## α-AlF3(01-12) carrying one AlF3 adspecies, reaction Al(SCH3)* + 2 F* → AlF2(SCH3)(g) at the added Al atom (originally bonded to 5 F), cell area 1.92 nm²
rev-vdW-DF2//r2SCAN+rVV10 results
remark: not checked against measurements
desorption energy of the etch product: 3.01 eV

## RP-structured Sr3Ti2O7, (001) film clamped to the lattice of SrVO3, space group Ccce, the ideal Ruddlesden-Popper cell's axes a ≤ b, single domain at 0 K and fixed strain
GGA-PBEsol results
remark: the same calculation in r2SCAN+rVV10 missed its lab check
permittivity between fields of ±1 MV/cm (normal to the film): 35.8
polarization induced by 1 MV/cm (normal to the film): 3.08 μC/cm²
energy density stored at 1 MV/cm (normal to the film): 1.54 J/cm³

## scandium trialuminide (Al3Sc) (space group Pm-3m), Ga in solid solution, rich conditions defined by equilibrium with the elemental solids or by vacancy formation energies falling to zero, other intermetallic or compound phases disregarded
PBEsol on r2SCAN geometries results
remark: the same calculation in r2SCAN missed its lab check
equilibrium activation energy of diffusion by Al vacancies, from its most stable site (Al-rich): 2.55 eV
equilibrium activation energy of diffusion by Al vacancies, from its most stable site (Sc-rich): 1.92 eV

## interstitial H near the interfaces of the Si(110)/SiO2/HfO2 stack, 1.7 Å into the amorphous SiO2 from interface 4, the lower (110) face of Si against SiO2, bonded to 1 O at charge +1, bonded to 2 Hf at charge -1
HSE results
remark: one site in one model; a metastable level; the H stays a proton, with its electrons on the stack's own atoms; a charge may be bound only by the small cell; its depth differs with its charge; this method missed its lab check; includes rebonding
mass-weighted displacement ΔQ between the charge states (0/-1): 10.5 amu^½ Å

## transition state of the gas-phase reaction Si(CH3)3(NHSi(CH3)3) + HOSiH2OSiH2OH → Si(CH3)3(OSiH2OSiH2OH) + Si(CH3)3(NH2), singlet path; path: proton relay through the neighboring OH; second reactant: a molecular model of a pair of neighbouring silanols; surface modeled: silica
ωB97X-D3(BJ) results
Si-O distance (forming bond): 2.65 Å
Si-O Mayer bond order (forming bond): 0.10
H-N distance (forming bond): 1.04 Å
H-N Mayer bond order (forming bond): 0.83
H-O distance (forming bond): 1.07 Å
H-O Mayer bond order (forming bond): 0.69

## skutterudite-type nickel triphosphide, relaxed using the r2SCAN functional
LAK + Boltzmann transport with a constant relaxation time results
remark: the same calculation in r2SCAN missed its lab check on Hall coefficients for a constant mean free path
ordinary weak-field Hall coefficient at 295 K (negative if electron-like): 3.11 ×10⁻¹⁰ m³/C

## adsorbed HfCl4 on a dried amorphous SiO2 surface having strained, exposed Si atoms and 1.4 free OH groups per nm², coverage 0.69 per nm², reacted: split into HfCl3 (on O) and Cl (on Si), 1 Hf-Cl bond opened
ωB97M-V//r2SCAN+rVV10 results
remark: the same calculation in r2SCAN+rVV10 missed its lab check; one small patch, and a learned potential made the glass; the surface is metastable, as it has a lower form; other products may be lower
reactive adsorption energy from the gas (negative if exothermic): -2.96 eV

## Ca-Zr co-doped wurtzite AlN with 25% Ca and 25% Zr on the cation sites, cell relaxed to zero stress, single Al24Ca12Zr12N48 SQS, all units switched together via the layered hexagonal phase
DFT-LDA results
remark: not checked against measurements
switching barrier: 64.8 meV per formula unit
energy of the reversed state relative to the start, with the dopants left in place: -10.2 meV per formula unit
spontaneous polarization (half the charge switched along c): 87.7 μC/cm²

## dimethylaminosilane on a clean titanium (0001) surface, coverage 0.84 per nm², reacted: split into SiC2H6N (on Ti) and 3 × H (on Ti), 3 Si-H bonds opened
vdW-DF2 results
shortest bond from adsorbate Si to surface Ti: 2.56 Å

## the Lu vacancy on Al/Lu-terminated L12 Al3Lu(100), ideal cut, lowest-energy termination
RPBE results
remark: not checked against measurements
effective formation energy (against the bulk, stoichiometric crystal at 300 °C): 0.51 eV

## hydroxylated α-Al2O3(0001) surface (15.3 bridging OH nm⁻²), reaction O-H* + B2H6 → O-B2H5* + H2 (first ligand exchange), surface supercell of 1.37 nm²
r2SCAN+rVV10 results
remark: not checked against measurements; other bonds change too
reaction energy (from the separated reactants to the separated products): 1.00 eV
reaction energy (from the separated reactants to the adsorbed products, before desorption): 0.88 eV
desorption energy of the gaseous product: 0.12 eV

## reaction Ru(Me-amd)2(CO)2* → Ru(CH3NC(CH3)NCH2)(Me-amd)(CO)2* + H* on Ru(10-11), Me-amd: N,N'-dimethylacetamidinate
rev-vdW-DF2 results
remark: this method missed its lab check
activation barrier from the adsorbed reactant: 0.35 eV
energy of the transition state relative to the gas-phase reactant: -5.02 eV